DFT results

Calculations on the initial uptake of (2,4-dimethylpentadienyl)(ethylcyclopentadienyl)ruthenium after the inhibitor ethanol (100 Pa; a layer with a one-molecule gap in each cell wherever it stays) on pristine TiN(100) compared to amorphous Si3N4 bearing NH2 (4.3 nm⁻²) and NH (4.3 nm⁻²) (precursor supplied at 10 Pa) with transition-state theory on r²SCAN+rVV10 (no better than guessing on published processes) (remark: this method missed its lab check on sticking probabilities; first steps on ideal surfaces, not a film's selectivity; one patch of a glass that a learned potential made; the slab has a lower form; this approach missed its lab check on selectivity; uptake on Si3N4 is rough; uptake on TiN(100) is rough) yield a decimal log of the ratio of uptake rates on TiN(100) and on Si3N4 at 250 °C of -23.8 and a decimal log of the ratio of uptake rates on TiN(100) and on Si3N4 at 350 °C of -21.0.